- Pb4Ni3Pt2 (space group P3m1): DFT (r2SCAN) C33 208.6 GPa, C44 39.79 GPa, ν (Hill average) 0.343, polycrystalline longitudinal sound velocity 3.497 km s⁻¹, shear sound speed (polycrystalline) 1.709 km s⁻¹, θD from elastic constants 214.1 K
- MgNaSbCl6 (space group P312): DFT (PBEsol) C33 22.51 GPa, C44 7.59 GPa, ν (Hill average) 0.315, polycrystalline longitudinal sound velocity 3.439 km s⁻¹, shear sound speed (polycrystalline) 1.787 km s⁻¹, θD from elastic constants 201.9 K
- AlFe4Hf3 (space group R-3m): DFT (r2SCAN) C33 307.5 GPa, C44 115.2 GPa, ν (Hill average) 0.264, polycrystalline longitudinal sound velocity 5.331 km s⁻¹, shear sound speed (polycrystalline) 3.018 km s⁻¹, θD from elastic constants 412.2 K
- Co2AgSb4 (space group R-3m): DFT (r2SCAN) C33 130.3 GPa, C44 38.13 GPa, ν (Hill average) 0.349, polycrystalline longitudinal sound velocity 4.060 km s⁻¹, shear sound speed (polycrystalline) 1.953 km s⁻¹, θD from elastic constants 240.3 K
- Pd6ScGe2 (space group P-62m), fixed ScPd6Sn2 cell: DFT (r2SCAN) C33 100.9 GPa, C44 32.91 GPa, ν (Hill average) 0.415
- Cd3S2Te (space group P63mc): DFT (r2SCAN) C33 83.51 GPa, C44 12.52 GPa, ν (Hill average) 0.366, polycrystalline longitudinal sound velocity 3.746 km s⁻¹, shear sound speed (polycrystalline) 1.724 km s⁻¹, θD from elastic constants 189.3 K
- WTiS2Se2 (space group P-3m1): r²SCAN+rVV10 C33 49.00 GPa, C44 18.35 GPa, ν (Hill average) 0.199
- W2Zr5 (space group R-3m): DFT (PBEsol) (remark: doubtful: the cells may differ in a second way, such as a distortion that only some of them made, so their differences needn't come from the stated change) C33 182.7 GPa, C44 29.59 GPa
- Zn4Sc3Si2 (space group P-62m): DFT (PBEsol) C33 186.1 GPa, C44 97.94 GPa, ν (Hill average) 0.202, polycrystalline longitudinal sound velocity 6.330 km s⁻¹, shear sound speed (polycrystalline) 3.870 km s⁻¹, θD from elastic constants 504.4 K
- AlTi3N2 MAX phase: DFT (r2SCAN) C33 352.7 GPa, C44 142.3 GPa, ν (Hill average) 0.214, polycrystalline longitudinal sound velocity 8.982 km s⁻¹, shear sound speed (polycrystalline) 5.417 km s⁻¹, θD from elastic constants 782.2 K
- Ir5Ru4 (space group I4/mmm): hybrid DFT (HSE06) C33 659.3 GPa, C44 318.7 GPa, ν (Hill average) 0.218, polycrystalline longitudinal sound velocity 6.330 km s⁻¹, shear sound speed (polycrystalline) 3.802 km s⁻¹, θD from elastic constants 524.1 K
- HfGd3O (space group P-4m2): DFT (r2SCAN) C33 111.8 GPa, C44 54.85 GPa, highest zone-center phonon frequency of the computed cell 366.4 cm-1, largest atomic spin magnetic moment 7.148 μ_B, ν (Hill average) 0.242, polycrystalline longitudinal sound velocity 3.625 km s⁻¹
- IrKSe2 (space group P-3m1), fixed KIrS2 cell: GAM C33 137.0 GPa, C44 48.15 GPa, ν (Hill average) 0.323, polycrystalline longitudinal sound velocity 4.534 km s⁻¹, shear sound speed (polycrystalline) 2.319 km s⁻¹, θD from elastic constants 281.8 K
- PtRh2Mg6 (space group P-3m1): DFT (PBEsol) C33 157.7 GPa, C44 36.02 GPa, ν (Hill average) 0.289, polycrystalline longitudinal sound velocity 4.818 km s⁻¹, shear sound speed (polycrystalline) 2.626 km s⁻¹, θD from elastic constants 342.3 K
- Au4Ge (space group I4/m): DFT (PBEsol) C33 162.3 GPa, C44 29.74 GPa, ν (Hill average) 0.430, polycrystalline longitudinal sound velocity 3.258 km s⁻¹, shear sound speed (polycrystalline) 1.140 km s⁻¹, θD from elastic constants 149.6 K
- MgBaO2 (space group P4/mmm): DFT (r2SCAN) C33 174.6 GPa, C44 52.84 GPa, ν (Hill average) 0.271, polycrystalline longitudinal sound velocity 5.783 km s⁻¹, shear sound speed (polycrystalline) 3.244 km s⁻¹, θD from elastic constants 420.4 K
- InTi4O3 (space group P6_3/mmc), fixed Ti4InN3 cell: DFT (PBEsol) C33 281.5 GPa, C44 125.2 GPa, ν (Hill average) 0.313, polycrystalline longitudinal sound velocity 6.899 km s⁻¹, shear sound speed (polycrystalline) 3.602 km s⁻¹, θD from elastic constants 530.3 K
- Ni7Ta (space group P-6m2): DFT (PBEsol) C33 415.6 GPa, C44 72.64 GPa, ν (Hill average) 0.332, polycrystalline longitudinal sound velocity 5.684 km s⁻¹, shear sound speed (polycrystalline) 2.851 km s⁻¹, θD from elastic constants 426.1 K
- Ag2Rh4HfSi (space group P4/mmm), fixed HfRh4Zn2Si cell: DFT (r2SCAN) C33 315.4 GPa, C44 115.6 GPa, ν (Hill average) 0.394, polycrystalline longitudinal sound velocity 5.471 km s⁻¹, shear sound speed (polycrystalline) 2.287 km s⁻¹, θD from elastic constants 320.2 K
- MgLa4Sr (space group P4/mmm): DFT (PBEsol) C33 34.69 GPa, C44 22.62 GPa, ν (Hill average) 0.258, polycrystalline longitudinal sound velocity 2.884 km s⁻¹, shear sound speed (polycrystalline) 1.647 km s⁻¹, θD from elastic constants 166.3 K
- NiZnN (space group P4/mmm): vdW-DF2 C33 431.8 GPa, C44 22.89 GPa, ν (Hill average) 0.386, polycrystalline longitudinal sound velocity 5.037 km s⁻¹, shear sound speed (polycrystalline) 2.170 km s⁻¹, θD from elastic constants 316.5 K
- MoNb2Ge2 (space group P4/mbm): DFT (r2SCAN) C33 273.6 GPa, C44 131.8 GPa, ν (Hill average) 0.276, polycrystalline longitudinal sound velocity 6.202 km s⁻¹, shear sound speed (polycrystalline) 3.451 km s⁻¹, θD from elastic constants 452.0 K
- La6O6SeS2 (space group P-31m), fixed Yb6O6SeS2 cell: DFT (PBEsol) C33 341.9 GPa, C44 114.1 GPa, ν (Hill average) 0.410, polycrystalline longitudinal sound velocity 6.649 km s⁻¹, shear sound speed (polycrystalline) 2.591 km s⁻¹, θD from elastic constants 352.2 K
- CdRh3La2 (space group R-3m), fixed La2Rh3Zn cell: hybrid DFT (HSE06) C33 296.9 GPa, C44 42.64 GPa, ν (Hill average) 0.351, polycrystalline longitudinal sound velocity 4.476 km s⁻¹, shear sound speed (polycrystalline) 2.146 km s⁻¹, θD from elastic constants 269.5 K
- Cu3ScP2 (space group P-3m1): hybrid DFT (HSE06) C33 150.2 GPa, C44 42.73 GPa, ν (Hill average) 0.344, polycrystalline longitudinal sound velocity 5.459 km s⁻¹, shear sound speed (polycrystalline) 2.664 km s⁻¹, θD from elastic constants 369.1 K
- BaHOBr (space group P63mc), on the lattice of SrHOBr: DFT (r2SCAN) C33 103.6 GPa, C44 13.20 GPa, ν (Hill average) 0.404, polycrystalline longitudinal sound velocity 3.917 km s⁻¹, shear sound speed (polycrystalline) 1.570 km s⁻¹, θD from elastic constants 194.5 K
- Ga2AgLiSe4 (space group I-4): hybrid DFT (HSE06) C33 60.42 GPa, C44 27.66 GPa, ν (Hill average) 0.311, polycrystalline longitudinal sound velocity 3.847 km s⁻¹, shear sound speed (polycrystalline) 2.014 km s⁻¹, θD from elastic constants 231.7 K
- Sn4InCo2Au (space group P-3m1): DFT (PBEsol) C33 166.7 GPa, C44 49.98 GPa, ν (Hill average) 0.311, polycrystalline longitudinal sound velocity 4.072 km s⁻¹, shear sound speed (polycrystalline) 2.131 km s⁻¹, θD from elastic constants 261.7 K
- Ta3B2 (space group P4/mbm): hybrid DFT (HSE06) C33 503.1 GPa, C44 226.9 GPa, ν (Hill average) 0.201, polycrystalline longitudinal sound velocity 6.086 km s⁻¹, shear sound speed (polycrystalline) 3.724 km s⁻¹, θD from elastic constants 526.8 K
- CuPdPt2Mg4 (space group R-3m): DFT (PBEsol) C33 211.0 GPa, C44 25.86 GPa, ν (Hill average) 0.392, polycrystalline longitudinal sound velocity 4.028 km s⁻¹, shear sound speed (polycrystalline) 1.695 km s⁻¹, θD from elastic constants 229.8 K
- SnBr2 (space group P-3m1): vdW-DF-C09 C33 24.74 GPa, C44 11.50 GPa, ν (Hill average) 0.308
- AuBa2O2I (space group R-3m): DFT (PBEsol) C33 64.67 GPa, C44 12.11 GPa, ν (Hill average) 0.356, polycrystalline longitudinal sound velocity 3.122 km s⁻¹, shear sound speed (polycrystalline) 1.477 km s⁻¹, θD from elastic constants 163.4 K